Computed values

At the r2SCAN with semicore states level, a Ga atom (bonded to 4 O at 1.84 to 1.95 Å) in amorphous multicomponent oxide with In, Ga and Zn cations in a mole ratio of 2:3:1 (defect-free, quenched sample 6) (remark: such values missed their lab check; a learned potential made the glass) shows a ⁷¹Ga quadrupole coupling constant (C_Q) of 19.0 MHz.

At the HSE06 on r2SCAN+rVV10 geometries level, an (010)-oriented 180° domain boundary in polar orthorhombic HfO2, space group Pca2_1 (with the tetragonal pattern reversed and the polar layers in register, which is locally Pbca, strained across the polar axis by 0% along a and +3% along b) (remark: not checked against measurements) shows a domain-wall energy of 4.5 mJ/m².

According to HSE06 ΔSCF on r2SCAN+rVV10 geometries, a surface Si atom (bonded to 3 N, and to C of the adsorbate; 0.4 Å above the adsorbate-free surface's top heavy atom) beside intact adsorbed acetic acid on β-Si3N4 (10-10) surface without adsorbates (coverage 0.76 per nm²) (remark: its lab check passed, but had no case like this; at best metastable, as a reacted form is lower; a bond of the surface opens) has a Si 2p3/2 BE (vs. E_vac of the adsorbate-free surface, one-point calibration to experiment) of 107.12 eV and an E_B(Si 2p3/2) − E_B(substrate Si 2p3/2) of -0.31 eV.

According to r2SCAN with half a core hole, a hydroxyl's O at interstitial H (charge +1) in amorphous InGaZnO4 (cooled at 270 K/ps) (remark: such values missed their lab check; a learned potential made the glass; some sites include a lasting rearrangement of the glass) has a 36-site average of the O K-shell photoabsorption threshold E_th (0.25 Mb crossing, 1 eV smearing, calibrated to the experimental ZnO peak position) of 533.62 eV, a 36-site minimum of the O K-shell photoabsorption threshold E_th (0.25 Mb crossing, 1 eV smearing, calibrated to the experimental ZnO peak position) of 532.58 eV, a photon energy at which the O K-edge absorption cross-section rises to 0.25 Mb (highest of 36 sites, 1 eV broadening, calibrated on the experimental ZnO peak) of 534.59 eV, a site-to-site variation in the oxygen K-edge onset (1σ, 36 sites) of 0.52 eV, a site-averaged oxygen K-edge X-ray absorption onset for the 7 atoms bound to 2 indium and 1 zinc (taken at 0.25 Mb after 1 eV broadening and calibration to the experimental peak of ZnO) of 533.14 eV and a site-averaged oxygen K-edge X-ray absorption onset for the 4 atoms bound to 1 indium and 1 gallium (taken at 0.25 Mb after 1 eV broadening and calibration to the experimental peak of ZnO) of 533.75 eV.

According to optB88-vdW//rev-vdW-DF2, TiF4(ads) → TiF3(ads) + F(ads) on Al3Ti(110) (Al termination, Al precoverage 17.1 nm⁻²) (1.4 nm² cell) (remark: the same calculation in rev-vdW-DF2 missed its lab check on clean surfaces' barriers; a structure isn't fully relaxed; DFT didn't follow the whole path) has an E_TS − E_IS, with the adsorbed reactant as initial state of 0.09 eV and a transition-state energy relative to the gas-phase reactant of -0.50 eV.

According to DD-r2SCAN, vanadium substituting for B in c-boron nitride (net spin 2 μB at charge 0 and 3 μB at charge -1) (remark: from an extrapolated curve; such barriers missed their lab check, and real ones can be far lower) has a classical barrier for electron capture at charge state 0 (configuration-coordinate diagram) of 0.04 eV.

According to DFT-HSE06, the point defect Hg_Ga in wurtzite gallium nitride (charge +1, spin 1, about Cs symmetry, nucleus: Hg with 4 N at 2.12 to 2.29 Å, part of the defect, 2.28 Å from the atom with the most spin) has an atomic spin population (Voronoi partitioning) of 0.146 electrons, a l = 0 projected spin population in the atom's PAW sphere of -0.042 electrons, a p-projected spin magnetization within the atom's PAW sphere of 0.056 electrons and a d-orbital spin population in the atom's PAW sphere of 0.134 electrons.

At the ωB97M-V with measured sublimation enthalpies and rev-vdW-DF2's formation energy of the solid level, the gas–solid reaction CoH(PF3)4(g) + 2 SiH3N(CH3)2(g) → CoSi2(s) + 2 HN(CH3)2(g) + 4 PF3(g) + 5/2 H2(g), written per CoH(PF3)4 molecule (remark: this method missed its lab check) shows an enthalpy of reaction at 298 K of -0.23 eV.

According to ωB97X-D3(BJ), the transition state of the gas-phase reaction Al(CH3CH(CH3)O)(CH3)2 + Si(NH2)(OSiH3)3 → Al(CH3CH(CH3)O)(CH3)(NH2) + Si(CH3)(OSiH3)3 (singlet path; second reactant: a molecular model of an amino group on oxide; surface modeled: silicon oxynitride) has a magnitude of ν_imag of 60 cm^-1, an additional inter-reactant Al–Si bond distance of 2.65 Å, a MBO(Al–Si) for the additional bond between reactants 1 and 2 of 0.20 and a Hirshfeld charge of the first reactant fragment of 0.19 e.

According to DFT-r2SCAN, interstitial oxygen close to the interface of SiO2 with the (11-20) face of 4H-SiC (1.7 Å into the 4H-SiC from interface 2, bonded to 3 Si at charge +2, bonded to 1 C + 1 Si at charge -2) (remark: one site in one model; includes a wider rearrangement of the stack; the defect moves or rebonds away from this site; not converged with the cell's size; the same calculation in HSE06 missed its lab check) has a U_eff = E(q+1) + E(q−1) − 2E(q) at q = +1 of -1.00 eV.

At the DFT-r2SCAN level, an H on metal at an O vacancy holding one H (charge -1; with two electrons trapped on metals) in amorphous In-Zn oxide (In:Zn = 1:5) (remark: such values missed their lab check, which had only other elements; a learned potential made the glass; most sites may ionize in a larger cell; some sites include a lasting rearrangement of the glass; most sites are probably less stable than at charge +1) shows an average absolute value of C_Q(²H) across 19 sites of 0.055 MHz, an unsigned quadrupolar coupling C_Q of the ²H nucleus, lowest value among 19 sites of 0.031 MHz, an upper end of the range of ²H C_Q magnitudes at 19 sites of 0.088 MHz, a ²H NQCC (C_Q) magnitude scatter (1σ, N = 19 sites) of 0.017 MHz, a size of the quadrupole coupling C_Q of ²H, mean over the 7 sites where it's bonded to 2 Zn of 0.067 MHz and a size of the quadrupole coupling C_Q of ²H, mean over the 7 sites where it's bonded to 3 Zn of 0.050 MHz.

According to LAK + Boltzmann transport with a constant relaxation time, Lu7Pd2Te2 (space group Imm2, #44) (r2SCAN structure, axes a < c < b) (remark: the same calculation in r2SCAN missed its lab check on Hall coefficients for a constant mean free path; so anisotropic that a polycrystal's value can lie far from the mean) has an ordinary R_H (B ∥ a, B → 0, 295 K) of 2.15 ×10⁻¹⁰ m³/C, a 295 K ordinary Hall coeff. (low field, B along b, − for electrons, + for holes) of -5.31 ×10⁻¹⁰ m³/C, an ordinary weak-field Hall coefficient at 295 K with the field along the c axis (negative for electron-like carriers) of -0.081 ×10⁻¹⁰ m³/C and an ordinary Hall effect (OHE) coefficient averaged over orientations at 295 K (weak field, negative for electrons) of -1.08 ×10⁻¹⁰ m³/C.